Crystal; Space group; System; Theory; Result
Na2Ga7Ge; P-4m2; (110) surface; r2SCAN; workfunction 3.82 eV
Ag2Te3; Fdd2; -; r²SCAN+rVV10; "mass density 7.53 g/cm³; formation energy with respect to competing phases 109 meV/atom; crystal binding energy relative to isolated atoms 2.71 eV per atom; total DOS at the Fermi energy 0.37 per eV per atom"